Simulation summary

With HSE06 (VASP, on relaxed structures, arrangements: 3, test path: True), we obtain for Se hopping along O-Si⁴⁺-O at a Si(001)/SiO2 interface, model B (around 21: Si-O-Si 150° and 141°) a migration barrier height ΔEm of 0.42 eV. Calculations on the Sb-doped a-Ti0.50Si0.50/Si contact (sample 17, dopant on Si site 1 in plane 4, with 4 Si neighbors) with r²SCAN yield a V_doped − V_undoped of 8.19 Å3, an energy change remaining after removal of the dopant of 0.00020 eV and a magnitude of the volume change remaining once the dopant is removed of 0.26 Å3. With r²SCAN (our DFT code, on a learned potential's structure, mesh ang: 28, transmission mesh ang: 130), we obtain for a 2-fold supercell of the copper Σ3(111) grain boundary containing interstitial oxygen at position 1 a specific resistance γR of 1.183 fΩ m². Calculations on sample 6 of the Si/amorphous Ti0.50Si0.50 junction with Si replaced by Ga at site 7 of the film (neighbour shell of 7 Ti and 3 Si) with HSE06 + spin-orbit coupling yield a segregation energy relative to the bulk of -0.93 eV and a ΔSBH for electrons of 0.01 eV. Calculations on a Σ = 13 (134) molybdenum grain boundary with O inserted into interstice 1 with HSE06 (VASP, on a learned potential's structure, coarse mesh) yield a segregation energy per defect of -2.68 eV. Calculations on oxygen on W(110), after 9.5 L of O2 at 300 K with r²SCAN (VASP) yield an adsorption energy E_ads of the final O adatoms of -4.31 eV and an average O adsorption energy of -4.26 eV. With HSE06 + spin-orbit coupling, we obtain for substitutional Al at the Ge site with 7 Ti and 2 Si neighbours (site 6) in the amorphous layer of the a-Ti0.62(Si,Ge)0.38/Si0.5Ge0.5 contact (sample 4) a segregation energy relative to the bulk of -0.26 eV and a ΔSBH for electrons of -0.03 eV. With HSE06 (our DFT code, free layers: 2, k points: 12, layers: 4), we obtain for oxygen on a monolayer of Mo on Rh on Ir(111) at +0.8% strain an O chemisorption energy at 1/4 ML of -4.44 eV and an adsorbate-induced work function change at 1/4 ML of -0.28 eV. With r²SCAN, we obtain for Se for Si in plane 2 (site 3, with 3 Ti and 3 Si as neighbours) at a contact of amorphous Ti0.50Si0.50 on Si, sample 11 a V_doped − V_undoped of 6.63 Å3, an energy change remaining after removal of the dopant of 0.00051 eV and a magnitude of the volume change remaining once the dopant is removed of 0.0068 Å3. Calculations on Ge migration along the O-Si⁴⁺-O path at the Si(110)/SiO2 interface (model D, around site 28, Si-O-Si angles 158° and 135°) with HSE yield a defect formation energy E_form, taking the atom in crystalline silicon as the reference of 4.59 eV, a reaction energy of the hop of -0.730 eV and a migration barrier height ΔEm of 0.27 eV. Calculations on W Σ3(112) with H_i at each of GB sites 1 and 3 with LDA (CP2K, on a learned potential's structure) yield a specific resistance γR of 1.131 fΩ m². Calculations on a (20-21) grain boundary in Ru with C in hole 3 with r²SCAN (CP2K, on a learned potential's structure, mesh ang: 28, transmission mesh ang: 130) yield a specific resistance γR of 0.52 fΩ m². With CCSD(T) (PySCF, basis: cc-pV(T+d)Z), we obtain for the formation of H3Si–AlF–PH2 from AlF and H3Si–PH2 by insertion a reaction energy E_rxn of -78.99 kJ/mol. With r²SCAN (VASP), we obtain for O adsorbed on a Co/Ni/Co(0001) sandwich structure strained by +1% an O chemisorption energy at 1/4 ML of -2.84 eV. With BEEF-vdW (VASP, free layers: 2, k points: 12, layers: 4), we obtain for O adsorbed on a Rh/Ir/Rh(111) sandwich structure strained by -2% an O chemisorption energy at 1/4 ML of -1.80 eV and a frequency of the oxygen vibration normal to the surface at 1/4 ML coverage of 480 1/cm. Calculations on S at film void site 2 (neighbors Ti ×1, Si ×4) in a-Ti0.50Si0.50/Si contact stack sample #1 with r²SCAN (VASP, relaxed, force limit: 0.02, k points: 4) yield a segregation energy relative to the bulk of -2.50 eV, a ΔSBH for electrons of 0.024 eV and a V_doped − V_undoped of 10.5 Å3. With kinetic Monte Carlo on the mean of r²SCAN and BEEF-vdW, we obtain for atomic oxygen on the Rh(111) surface following a 300 L O2 exposure at 600 K (remark: a bulk oxide is more stable) an oxygen coverage of 0.53 ML. With r²SCAN, we obtain for the As-doped a-Ti0.33Si0.67/Si contact (sample 2, dopant on Si site 1 in plane 3, with 4 Si neighbors) a V_doped − V_undoped of 3.25 Å3, an energy change remaining after removal of the dopant of 0.0013 eV and a magnitude of the volume change remaining once the dopant is removed of 0.70 Å3. Calculations on B hopping along Si³⁺-Si³⁺-Se(for O) at a thick Si(001)/SiO2 interface, model G (entry 3: Si-Si 2.28 Å, Si-O-Si 126°) with HSE06 (VASP, on relaxed structures, arrangements: 3) yield a reaction energy of the hop of 0.870 eV. With RPA (VASP, free layers: 2, layers: 4), we obtain for O* on Rh_ML/Ru/Rh(111) an O chemisorption energy at 1/4 ML of -1.65 eV and an adsorption energy of oxygen on increasing the coverage from 1/4 to 1/2 ML of -1.11 eV. Calculations on atomic oxygen on the Pd monolayer supported on Rh/Ru(0001) with r²SCAN (our DFT code, four layers) yield an O chemisorption energy at 1/4 ML of -0.96 eV and an adsorbate-induced work function change at 1/4 ML of 0.77 eV. Calculations on a-Ti0.50(Si,Ge)0.50/Si0.5Ge0.5 contact sample 4 with C incorporated on Ge site 3 (layer 1, neighbouring atoms: 4 Ti, 2 Ge, 1 Si) with r²SCAN yield a V_doped − V_undoped of -11.4 Å3, an energy change remaining after removal of the dopant of 0.0014 eV and a magnitude of the volume change remaining once the dopant is removed of 0.74 Å3. Calculations on Si hopping along Si⁰-Ge(for Si³⁺)-CH2(for O) at a Si(110)/SiO2 interface, model G (entry 7: Si-Si 2.42 Å, Si-O-Si 128°) at +4.0% strain with HSE06 (VASP, on a learned potential's structure, mesh: 2, spin orbit: False) yield a reaction energy of the hop of -0.160 eV. Calculations on oxygen adsorbed on a single atomic layer of palladium on rhodium (111) subjected to +2% strain with r²SCAN (our DFT code, free layers: 2, k points: 12, layers: 4) yield an O chemisorption energy at 1/4 ML of -1.21 eV.